[DFT (PBEsol)] half-Heusler TiRhSb (F-43m): directional harmonic mean hole mass ⟨1/m_h*⟩⁻¹ = 0.691 m_e, Hill shear modulus = 60.42 GPa, polycrystalline Young's modulus (Hill) = 160.7 GPa, elastic constant C11 = 229.4 GPa, elastic constant C12 = 121.0 GPa
[r2SCAN meta-GGA] Cs2NiPo2 (Immm) (remark: doubtful): directional harmonic mean hole mass ⟨1/m_h*⟩⁻¹ = 2.082 m_e
[HISS] La2CoAlO6 (R-3) (remark: doubtful): directional harmonic mean hole mass ⟨1/m_h*⟩⁻¹ = 2.442 m_e
[LDA (VWN)] Ba3CaO4 (Pm-3m): directional harmonic mean hole mass ⟨1/m_h*⟩⁻¹ = 1.037 m_e